Computed values

LiZnSbO4 (No. 82) by hybrid DFT (HSE06) → CBM effective mass 0.43 m₀
AgAuN4Te2 (P-1) by HSE06+D3(BJ) (remark: doubtful) → CBM effective mass 0.71 m₀
BaSr2O3 (Immm) by DFT-PBEsol → CBM effective mass 0.59 m₀
HfSnGe2O8 (No. 10) by HLE16 → CBM effective mass 0.32 m₀
YScCO (P63mc) by DFT-PBEsol → CBM effective mass 0.78 m₀
trilithium phosphate (No. 164) by SG4 → CBM effective mass 0.66 m₀
Sr5AsP7 (Cm) by r2SCAN+D4 → CBM effective mass 0.44 m₀
Y2In2Se3S3 (No. 1) by BEEF-vdW → CBM effective mass 0.31 m₀
In2Al4P3As3 (No. 156) by DFT-PBEsol → CBM effective mass 0.36 m₀
Sb4Te4SeS (No. 10) by TASK → CBM effective mass 0.12 m₀
CdSn2O2Br2 (No. 12) by r2SCAN+rVV10 → CBM effective mass 0.44 m₀
CdZnIn4O8 (R3m) by DFT (r2SCAN) → CBM effective mass 0.19 m₀
Mg4TiSiO8 (No. 216) by DFT (LDA) (remark: doubtful) → CBM effective mass 3.46 m₀
Rb3AuI2 (Immm) by DFT (r2SCAN) (remark: doubtful) → CBM effective mass 1.13 m₀
Mg2SiGeP4 (No. 82) by r2SCAN+rVV10 → CBM effective mass 0.38 m₀
Na6AsPS8 (Pm) by DFT (r2SCAN) (remark: doubtful) → CBM effective mass 2.08 m₀
NbCoSi (No. 216) by HLE17 → CBM effective mass 0.19 m₀
HgAl2Se2 (No. 166) by DFT (r2SCAN) → CBM effective mass 0.33 m₀
Ba2CdO3 (No. 164) by WC → CBM effective mass 0.34 m₀
Ba2SH2 (No. 164) by DFT-PBEsol → CBM effective mass 0.67 m₀
K2GaAlO4 (No. 10) by DFT (r2SCAN) → CBM effective mass 0.38 m₀
MgCdHgZnSe4 (No. 6) by DFT (r2SCAN) → CBM effective mass 0.11 m₀
NaMg4Sb3 (No. 166) by DFT-PBEsol → CBM effective mass 0.27 m₀
MgBeSi2P4 (No. 82) by DFT-PBEsol → CBM effective mass 0.42 m₀
KMgTeI (No. 156) by DFT-PBEsol → CBM effective mass 0.21 m₀
CuHg2ScTe4 (No. 8) by hybrid DFT (HSE06) → CBM effective mass 0.12 m₀
ScGaAlN3 (No. 156) by DFT-PBEsol → CBM effective mass 0.46 m₀
Sr6Te3S2Se (No. 5) by DFT (r2SCAN) (remark: doubtful) → CBM effective mass 0.39 m₀
Ba2MgF6 (No. 139) by mBJ → CBM effective mass 0.83 m₀
Al2AsSb (No. 156) by DFT (LDA) → CBM effective mass 0.11 m₀
K2NaSc3Se6 (No. 8) by vdW-DF3-opt2 (remark: doubtful) → CBM effective mass 0.84 m₀
BeZnS2 (No. 8) by GLLB-SC → CBM effective mass 0.43 m₀